First-principles data

TaMoFe$_{4}$, (10-10) film, approximately 8 Å thick by DFT-r2SCAN (remark: doubtful) => magnetization M 1.41 μB per atom
YLuO$_{3}$ (R$\bar{3}$) by MACE-MPA-0 (machine-learned potential) => ΔE$_{f}$ -3.75 eV per atom
HfTa3WC5 (I4mm), (110) surface, 6.7 Å film by DFT-HSE06 => calculated bandgap 0.00 eV
AgIn$_{2}$AsTe$_{2}$ (I$\bar{4}$m2) by DFT-PBEsol (remark: doubtful: it relaxed to a cell whose proportions differ from the given one's by over 8%) => elastic stiffness c44 22.50 GPa, Poisson's ratio ν$_{H}$ in the Hill approximation 0.342, polycrystalline P-wave velocity 3.459 km/s, shear sound speed (polycrystalline) 1.694 km/s, Θ$_{D}$ (elastic) 179.6 K